DFT results

Fe4Ni3 in P6/mmm by DFT (r2SCAN) → resistivity times mean free path along worst axis 11.8 ×10⁻¹⁶ Ω m², spin polarisation of current 68 %
Ru3Rh6Pt2 in P-1 by DFT (r2SCAN) → resistivity times mean free path along worst axis 7.57 ×10⁻¹⁶ Ω m²
Zn4MgCa2Ge3 in P-4m2, tetragonal by DFT (r2SCAN) → resistivity times mean free path along worst axis 118 ×10⁻¹⁶ Ω m²
NbLaN2 in Pnma, orthorhombic by DFT (r2SCAN) → resistivity times mean free path along worst axis 34.3 ×10⁻¹⁶ Ω m²
Al7Ag2Y2La in R-3m, rhombohedral by DFT (r2SCAN) → resistivity times mean free path along worst axis 26.4 ×10⁻¹⁶ Ω m²
Ir5TiSc2B2 in P4/mbm, tetragonal by DFT (r2SCAN) → resistivity times mean free path along worst axis 289 ×10⁻¹⁶ Ω m²
AlCoMgLa2 in P4/mmm, tetragonal by DFT (r2SCAN) → resistivity times mean free path along worst axis 19.4 ×10⁻¹⁶ Ω m², spin polarisation of current 2 %
CoYP in P63/mmc, hexagonal by DFT (r2SCAN) → resistivity times mean free path along worst axis 60.5 ×10⁻¹⁶ Ω m²
IrRh3Sr2Sb4 in P-4m2, tetragonal by DFT (r2SCAN) → resistivity times mean free path along worst axis 63.3 ×10⁻¹⁶ Ω m²
InZn4Ba2Ge3 in P-4m2, tetragonal by DFT (r2SCAN) → resistivity times mean free path along worst axis 124 ×10⁻¹⁶ Ω m²
CaYAg6 in C2/m by DFT (r2SCAN) → resistivity times mean free path along worst axis 16.0 ×10⁻¹⁶ Ω m²
CuSc2Si in Amm2, orthorhombic by DFT (r2SCAN) → resistivity times mean free path along worst axis 42.7 ×10⁻¹⁶ Ω m²
Co8HfY3 in R3m, rhombohedral by DFT (r2SCAN) → resistivity times mean free path along worst axis 20.8 ×10⁻¹⁶ Ω m², spin polarisation of current 38 %
AgPt2Y5 in I4/mcm, tetragonal by DFT (r2SCAN) → resistivity times mean free path along worst axis 26.8 ×10⁻¹⁶ Ω m², spin polarisation of current 1 %
Pd2HfSi2 in I4/mmm, tetragonal by DFT (r2SCAN) → resistivity times mean free path along worst axis 13.5 ×10⁻¹⁶ Ω m²
Al3RhSr in P4/nmm, tetragonal by DFT (r2SCAN) → resistivity times mean free path along worst axis 36.3 ×10⁻¹⁶ Ω m²